Simulation summary

compound; space group; system; functional; remark; result; experiment
LaBi3Se6; P2_1/m, no. 11; -; HSE06; -; computed band gap 1.44 eV; -
SnH4; C2/c; -; rev-vdW-DF2; -; energy of formation 0.27 eV per atom; -
SrYScTe4; Pnma, no. 62; -; HSE06; -; computed band gap 1.27 eV; -
Ag8Cu8Hg8Ge7MoS32; I-4, no. 82; -; r²SCAN; -; volume 21.5 Å³ per atom; -
MgNi47Cu16; I4/mmm, no. 139; -; r²SCAN; -; "density 9.16 g/cm³; energy above competing phases 62 meV/atom; cohesive energy 4.36 eV/atom; states at Fermi level 0.80 per eV per atom"; -
TiGeO4(101) surface; P-42_1m, no. 113; -; r²SCAN; -; surface energy 1.02 J/m²; -
Ba3Ru2O7; I4/mmm, no. 139; -; r²SCAN, with faces that a learned potential relaxed and DFT didn't; -; formation energy of a 5 nm particle, from slabs that a learned potential relaxed and DFT didn't -2.075 eV per atom; -
Sr3PtSb2; Pnma; -; r²SCAN+rVV10; -; bulk modulus 43 GPa; -
LiSmO2; P2_1/c, no. 14; -; HSE06; 4f levels left out; computed least direct gap 5.53 eV; -
Hf2Ta2C3; C2/m, no. 12; F interstitial defect; r²SCAN; -; "binding energy of one added F atom 2.32 eV; volume that one added F atom takes up 5.6 Å³; change of the cell's net moment with one F atom added 0.00 μB"; -
Cs2AgVS4; Fddd, no. 70; -; an optimally tuned hybrid (PBE-based, with a spin-orbit correction); -; computed excess of the least direct gap over the band gap, by the optimally tuned hybrid 0.19 eV; -
yttrium molybdate; Pba2, no. 32; Sn atom occupying a Mo lattice site; the study of a defect (r²SCAN, against HSE06's band edges); -; defect's formation energy in mid-gap, under the growth that favours it 4.34 eV; -
Ni15InSi8O32; Cm; -; r²SCAN+U; -; energy of formation -2.02 eV per atom; -
YCu2P2(0001) surface; P-3m1, no. 164; slab: large; the study of adsorption in HSE06 (starting from r²SCAN's structures); -; adsorption energy of H by HSE06 -0.33 eV; -
NaHg3; P6_3/mmc, no. 194; -; r²SCAN; -; volume 24.4 Å³ per atom; -
Y2InN; P6_3/mmc, no. 194; -; r²SCAN; -; bulk modulus 90 GPa; -
forsterite (Mg2SiO4); Pnma; Al on Si's site; the study of a defect in DD-RSH-CAM (with r²SCAN's lattice and size correction); -; "defect's donor level by DD-RSH-CAM, below the conduction-band bottom 7.54 eV; defect's acceptor level by DD-RSH-CAM, above the valence-band top 3.09 eV; defect's deepest level by DD-RSH-CAM, from the nearer band edge 3.09 eV"; -
SmPtGa3(112) surface; I-4m2, no. 119; -; RPA, on RPBE's structures; -; adsorption energy of CO in the RPA -0.44 eV; -
CuAu-ordered Ga2SbAs; P-4m2; (112) surface; r²SCAN+rVV10; -; ionization potential 4.86 eV; -
Ta2NbTeI7; Cm, no. 8; -; HSE06+D3; -; "computed least direct gap 1.15 eV; computed band gap with spin-orbit coupling 1.04 eV; density 7.45 g/cm³; energy above competing phases -2 meV/atom"; -
Ta3GeC2; P6_3/mmc, no. 194; -; r²SCAN; -; net moment 0.00 μB per atom; -
lanthanum sulphate; R-3c, no. 167; -; r²SCAN; -; "density 2.82 g/cm³; energy above competing phases 42 meV/atom; cohesive energy 5.29 eV/atom"; La2(SO4)3 (C2/c): density = 3.6 g/cm³ (given as specific gravity)
ordered In1.5Al0.5O3; Ia-3, no. 206; -; HSE06; -; volume 11.9 Å³ per atom; -
Ba4GeP4(211) surface; P-43n, no. 218; -; r²SCAN+rVV10; -; surface energy 0.84 J/m²; -